Calculated properties

Calculations on (0001) cleavage through a layer of substitutional Ir on Ru sites in ruthenium (P6_3/mmc, no. 194) (1 Ir per 4 primitive in-plane unit cells (planar density 3.95 × 10¹⁴ cm⁻²), electrically neutral cell, fracture plane between layers initially 2.13 Å apart) with r2SCAN+rVV10 on r2SCAN geometries (remark: not checked against measurements) yield a change in work of separation per Ir solute atom vs. the undoped crystal, without surface relaxation of -0.26 eV, a critical stress σc for rigid cleavage, estimated at the r²SCAN peak-stress opening of 41.7 GPa and a relative change in cohesive strength vs. the pure crystal (estimated at the r2SCAN peak-stress separation) of -0.8 %.